DFT results

According to DFT-HSE06, F on O's site next to Si on Hf's site in HfO2 in Pca21 has an E$_b$ (energy released on pairing) for ($\mathrm{F_{O}}$–$\mathrm{Si_{Hf}}$) (q = +1) from $\mathrm{F_{O}}$ (q = +1) + $\mathrm{Si_{Hf}}$ (q = 0) of 0.79 eV and an E$_b$ (energy released on pairing) for ($\mathrm{F_{O}}$–$\mathrm{Si_{Hf}}$) (q = -1) from $\mathrm{F_{O}}$ (q = +1) + $\mathrm{Si_{Hf}}$ (q = -2) of 0.78 eV. According to DFT-r2SCAN, F on N's site next to P on N's site in wurtzite GaN in P63mc has an E$_b$ (energy released on pairing) for ($\mathrm{F_{N}}$–$\mathrm{P_{N}}$) (q = +2) from $\mathrm{F_{N}}$ (q = +2) + $\mathrm{P_{N}}$ (q = 0) of 0.10 eV and an E$_b$ (energy released on pairing) for ($\mathrm{F_{N}}$–$\mathrm{P_{N}}$) (q = 0) from $\mathrm{F_{N}}$ (q = 0) + $\mathrm{P_{N}}$ (q = 0) of 0.90 eV. At the DFT-r2SCAN level, a pair made of fluorine incorporated on the oxygen sublattice and fluorine incorporated on the oxygen sublattice ($\mathrm{F_{O}}$–$\mathrm{F_{O}}$) in rhombohedral perovskite AlLaO$_3$ shows an E$_b$ (energy released on pairing) for ($\mathrm{F_{O}}$–$\mathrm{F_{O}}$) (q = +2) from $\mathrm{F_{O}}$ (q = +1) + $\mathrm{F_{O}}$ (q = +1) of -0.20 eV. At the DFT-HSE06 level, a vacancy of Zn next to interstitial H in InGaZnO4 in P2/m (an ordered alloy) shows an E$_b$ (energy released on pairing) for ($\mathrm{V_{Zn}}$–$\mathrm{H_{i}}$) (q = -1) from $\mathrm{V_{Zn}}$ (q = -2) + $\mathrm{H_{i}}$ (q = +1) of 2.33 eV. At the DFT-HSE06 level, Si on Zr's site next to interstitial O in monoclinic ZrO2 in P21/c (remark: the host may rearrange around Si_Zr–O_i(+2)) shows an E$_b$ (energy released on pairing) for Fermi level at the host's own trapped hole's level of 0.44 eV. According to DFT-r2SCAN, a pair made of a selenium-site vacancy and rhenium incorporated on the tungsten sublattice ($\mathrm{V_{Se}}$–$\mathrm{Re_{W}}$) in 2H-WSe$_2$ in P6$_3$/mmc (remark: the donor level of Re_W is probably too deep) has an E$_b$ (energy released on pairing) for ($\mathrm{Re_{W}}$–$\mathrm{V_{Se}}$) (q = +1) from $\mathrm{Re_{W}}$ (q = +1) + $\mathrm{V_{Se}}$ (q = 0) of 0.02 eV, an E$_b$ (energy released on pairing) for ($\mathrm{Re_{W}}$–$\mathrm{V_{Se}}$) (q = 0) from $\mathrm{Re_{W}}$ (q = 0) + $\mathrm{V_{Se}}$ (q = 0) of 0.75 eV and an E$_b$ (energy released on pairing) for ($\mathrm{Re_{W}}$–$\mathrm{V_{Se}}$) (q = -1) from $\mathrm{Re_{W}}$ (q = 0) + $\mathrm{V_{Se}}$ (q = -1) of 0.89 eV. At the DFT-HSE06 level, La on Al's site next to interstitial O in α-Al2O3 in R-3c shows an E$_b$ (energy released on pairing) for ($\mathrm{La_{Al}}$–$\mathrm{O_{i}}$) (q = +2) from $\mathrm{La_{Al}}$ (q = +1) + $\mathrm{O_{i}}$ (q = +1) of 0.57 eV, an E$_b$ (energy released on pairing) for ($\mathrm{La_{Al}}$–$\mathrm{O_{i}}$) (q = +1) from $\mathrm{La_{Al}}$ (q = 0) + $\mathrm{O_{i}}$ (q = +1) of 0.95 eV, an E$_b$ (energy released on pairing) for ($\mathrm{La_{Al}}$–$\mathrm{O_{i}}$) (q = 0) from $\mathrm{La_{Al}}$ (q = 0) + $\mathrm{O_{i}}$ (q = 0) of 0.73 eV and an E$_b$ (energy released on pairing) for ($\mathrm{La_{Al}}$–$\mathrm{O_{i}}$) (q = -2) from $\mathrm{La_{Al}}$ (q = 0) + $\mathrm{O_{i}}$ (q = -2) of 0.69 eV. According to DFT-r2SCAN, a pair made of bismuth at a substitutional site and aluminum at a substitutional site ($\mathrm{Bi_{Ge}}$–$\mathrm{Al_{Ge}}$) in Ge has an E$_b$ (energy released on pairing) for ($\mathrm{Al_{Ge}}$–$\mathrm{Bi_{Ge}}$) (q = 0) from $\mathrm{Al_{Ge}}$ (q = -1) + $\mathrm{Bi_{Ge}}$ (q = +1) of 0.38 eV.